DFT results

With DFT-HSE06, we obtain for hexagonal Rh₂YSi [#194] (r²SCAN geometry) a ballistic conductance per area (across the (0001) plane) of 0.444 ×10¹⁵ S/m², a ballistic conductance per area (across the (10-10) plane) of 0.143 ×10¹⁵ S/m², a ballistic conductance per area (across the (11-20) plane) of 0.143 ×10¹⁵ S/m² and a ballistic conductance per area (across the (10-11) plane) of 0.197 ×10¹⁵ S/m².
Calculations on a free-standing 0.8 nm diameter [110] nanowire of PtAl [P213] (24 atoms per repeat, as Al12Pt12) with RPBE on rescaled r2SCAN geometries (remark: not checked against measurements) yield an excess energy over the bulk crystal (0 K) of 0.740 eV/atom and an excess energy per nominal surface area (0 K) of 1.60 J/m².
Calculations on Ni(dmap) adsorbed on Ni/Si-terminated NiSi(111) (dmap: 1-dimethylamino-2-propoxide) with rev-vdW-DF2 yield a shortest bond from adsorbate Ni to surface Si of 2.27 Å, a shortest bond from adsorbate Ni to surface Ni of 2.52 Å, a shortest bond from adsorbate O to surface Si of 1.68 Å, a longest C-C bond length within the adsorbate of 1.55 Å, a C-O bond length within the adsorbate of 1.44 Å and a Ni-N bond length within the adsorbate of 2.06 Å.
Calculations on Au on Si's site next to C on Si's site in diamond cubic Si [Fd-3m] (charge 0, Cs but nearly C3v symmetry, local vibrational mode: the 2nd highest of 2) with HSE06 at r2SCAN's lattice yield a harmonic wavenumber (64-site cell, one k-point) of 648 cm-1.
With r2SCAN+rVV10 on rescaled rev-vdW-DF2 geometries, we obtain for penetration of atomic hydrogen into the silicon-terminated (111) surface of CoSi₂ (most weakly bound atom of a 10.1 atoms/nm² H adlayer (5 per cell), the rest remaining adsorbed, from its most stable subsurface site within 2.58 Å of the surface to its most stable site at a depth of 2.58–5.16 Å) (remark: not checked against measurements; the thin clean slab is slightly more stable with its upper planes slid) an overall barrier (without zero-point energy) of 0.21 eV.
Calculations on an interstitial Mo in 42% H a-SiC:H (total cell charge 0, mean over cells of the lowest-energy site) with DFT-r2SCAN (remark: not checked against measurements; the glass is a bond-switching model) yield a solution energy (against bulk Mo) of 2.58 eV and a solution energy (against a free Mo atom) of -3.03 eV.
Calculations on Al diffusion along the Σ17 (410)[001] symmetric tilt grain boundary in fcc Cu with DFT-PBEsol (remark: the same calculation in r2SCAN missed its lab check; may depend on the cell's width) yield an activation energy including any defect formation (along [1-40]) of 1.51 eV, an activation energy in the easiest direction minus the bulk's of -1.21 eV and an activation energy in the easiest direction minus the bulk's, plus the segregation energy of -1.44 eV.
With DFT-r2SCAN, we obtain for an O atom (bonded to 1 In and 3 Zn; 2.55 Å from the defect) at interstitial H (charge -1; as H on metal; nearest metals Zn at 1.7 Å, Zn at 1.7 Å, Zn at 1.8 Å, Zn at 2.8 Å and In at 3.2 Å) in a-InZnO (In:Zn = 1:2) (remark: not checked against measurements; a learned potential made the glass; it may ionize in a larger cell; usually not the lowest form at this charge; without the cell's charged background, about 0.2 eV higher per unit of positive charge; with the core hole its sign may differ) an initial-state O 1s binding-energy shift (relative to its element's mean in the defect-free film) of -0.39 eV and an initial-state O 1s binding-energy shift (relative to the same atom without the defect) of -0.35 eV.
With DFT (LDA), we obtain for an anatase TiO₂ supercell of 8 formula units with 2 Sc substituting for Ti and 2 Cl for O (lowest in energy of the arrangements tried, cell shape and volume relaxed, space group P1, parent anatase cell axes with a ≤ b) (remark: not checked against measurements; includes local shifts around the defects) a mean polar displacement of Ti along a of 0.085 Å, a mean polar displacement of Ti along b of 0.013 Å, a mean polar displacement of Ti along c of 0.000 Å and an ionic polarization from formal charges of 4.1 μC/cm².
With r2SCAN-D4/SMD//B3LYP-D4, we obtain for H₂O₂-mediated Y–O bond scission in the Y₂O₃ model cluster Y(OH)₂(H₂O)-OY(OH)₂(H₂O) in water without cleavage of the etchant's O–O bond (3 extra explicit H2O, [etchant] = 1 M, incoming ligand coordinates to the metal first) (remark: this method missed its lab check; includes the metal's uptake of water; the metal may hold too few waters; forms with a further bridge, which can be much lower, were left out) a Gibbs energy of the reactant complex relative to the separated reactants (25 °C) of -59.6 kJ/mol, a Gibbs energy of the first transition state relative to the separated reactants (Y-O forms, 25 °C) of -46.8 kJ/mol, a Gibbs energy of the first intermediate relative to the separated reactants (with the bond whole and a new group other than water on the metal, 25 °C) of -49.9 kJ/mol, a Gibbs energy of the second transition state relative to the separated reactants (2 H transfers, 25 °C) of -45.3 kJ/mol, a Gibbs energy of the second intermediate relative to the separated reactants (with the bond whole and a new group other than water on the metal, 25 °C) of -87.8 kJ/mol and a Gibbs energy of the third transition state relative to the separated reactants (Y-O breaks, 25 °C) of -41.9 kJ/mol.
Calculations on gaseous PtCl3⁺ (singlet, cation of: platinum trichloride) with B2GP-PLYP-D3(BJ)//ωB97X-D3(BJ) yield an electronic energy of the triplet relative to the singlet of 0.24 eV.
Calculations on the 96 O atoms in non-crystalline InGaZnO₄ (quenched structure 6, no defects) with HSE06 on r2SCAN geometries (remark: such values missed their lab check; a learned potential made the glass) yield a mean size of the quadrupole coupling C_Q of ¹⁷O (over all) of 3.41 MHz, a mean size of the quadrupole coupling C_Q of ¹⁷O (over the 34 bonded to 3 metals) of 4.84 MHz, a mean size of the quadrupole coupling C_Q of ¹⁷O (over the 59 bonded to 4 metals) of 2.67 MHz and a mean size of the quadrupole coupling C_Q of ¹⁷O (over the 3 bonded to 5 metals) of 1.80 MHz.